Computed values

Task: estimate the r2SCAN meta-GGA result for Sc3Cu2Al4 (C2/m).
Answer: partial DOS of Sc 3d states at EF per eV and Sc atom 1.13, partial DOS of Cu 3d states at EF per eV and Cu atom 0.16 and partial DOS of Al 3p states at EF per eV and Al atom 0.32

Q: What does r2SCAN meta-GGA give for Cs2Ag2PbF6 (C2/m, No. 12)?
A: The Pb 6p orbital occupancy per atom is 0.7, the barycentre of the filled part of the Pb 6p band referenced to the valence band edge Ev is -3.81 eV, the F 2p orbital occupancy per atom is 5.7 and the barycentre of the filled part of the F 2p band referenced to the valence band edge Ev is -3.01 eV.